First-principles data

In2NP (Pmm2), S substituting for N (site 2 of 2), 1 in 6
functional: hybrid DFT (HSE06)
computed energy of the lowest unoccupied state relative to the highest occupied state: 0.000 eV

Cd2Zn5S6Te (R3m)
functional: DFT-PBEsol
computed energy of the lowest unoccupied state relative to the highest occupied state: 0.063 eV

VIn7Se8 (P-6m2), close pair
functional: r²SCAN0
computed energy of the lowest unoccupied state relative to the highest occupied state: 1.750 eV

In6N2P3As (P3m1), selenium incorporated on the phosphorus sublattice (site 1 of 3), site fraction 1/9
functional: DFT (LDA)
computed energy of the lowest unoccupied state relative to the highest occupied state: 0.000 eV

Sn2GeS2Se4, bismuth incorporated on the tin sublattice in a sheet, 25% Bi-doped
functional: DFT-PBEsol
computed energy of the lowest unoccupied state relative to the highest occupied state: 0.000 eV

PtSSe (Cm), iodine incorporated on the selenium sublattice (site 3 of 4), 25% I-doped
functional: HSE06+D3(BJ)
computed energy of the lowest unoccupied state relative to the highest occupied state: 0.000 eV

α-MoTe2, potassium incorporated on the molybdenum sublattice, site fraction 1/8
functional: hybrid DFT (HSE06)
computed energy of the lowest unoccupied state relative to the highest occupied state: 0.000 eV

Ba2Sr7 (P-31m)
functional: PBEsol+D3
computed energy of the lowest unoccupied state relative to the highest occupied state: 0.000 eV

yttrium scandium arsenide Y5Sc3As8 (R-3m), neutral vacancy on the arsenic sublattice (next to 3 Sc and 3 Y), 32-atom host supercell
functional: hybrid DFT (HSE06)
computed energy of the lowest unoccupied state relative to the highest occupied state: 0.000 eV

Cd2HgSe2Te (Cm), Sb substituting for Se (next to 2 Cd and 2 Hg), 1 in 12
functional: DFT-PBEsol
computed energy of the lowest unoccupied state relative to the highest occupied state: 0.000 eV

Ru3Sn7 intermetallic (Im-3m), osmium incorporated on the ruthenium sublattice, site fraction 1/12
functional: hybrid DFT (HSE06)
computed energy of the lowest unoccupied state relative to the highest occupied state: 0.000 eV

Cd4Zn2Se5Te (P3m1), neutral cadmium antisite on the zinc site (next to 4 Se), 36-atom host supercell
functional: optB86b-vdW
computed energy of the lowest unoccupied state relative to the highest occupied state: 0.000 eV